DFT results

When CSi (space group F-43m) (pure shear stress on the (110) plane in the [1-10] direction) is calculated with r²SCAN, the bond distance r_Si–C (bond with the largest elongation, shear strain 38.5%) is 1.935 Å, the bond distance r_Si–C (bond with the largest elongation, shear strain 42%) is 1.943 Å, the bond distance r_Si–C (bond with the largest elongation, shear strain 45.5%) is 1.951 Å, the bond distance r_Si–C (bond with the largest elongation, shear strain 49%) is 1.958 Å, the bond distance r_Si–C (bond with the largest elongation, shear strain 52.5%) is 1.965 Å and the bond distance r_Si–C (bond with the largest elongation, shear strain 56%) is 1.966 Å.